First-principles data

Calculations on an isolated slab with 6 metal-atom layers built from bulk ferroelectric Pca21 ZrO2 in the (100) orientation (polar c direction, nothing adsorbed, each 51 Å² 1×2 cell with 1 O vacancy and 2 In in place of Zr, In in the top cation plane) with PBEsol on r2SCAN+rVV10 geometries (remark: the same calculation in r2SCAN+rVV10 missed its lab check; the doped film is only metastable; the doped film is only metastable with the dopants in the middle; includes a rearrangement of a face with the dopants in the middle) yield a segregation energy from the film's middle (negative if favorable) of -0.591 eV per In.